Simulation summary

[DFT (PBEsol)] CaAgAs (space group No. 189): Voigt–Reuss–Hill shear modulus = 42.32 GPa, aggregate Young's modulus Y (VRH) = 105.7 GPa, E − E(P63mc) = -45.45 meV per atom, ν_VRH = 0.249, polycrystalline longitudinal sound velocity = 4.604 km/s, transverse sound velocity vt of the polycrystalline aggregate = 2.661 km/s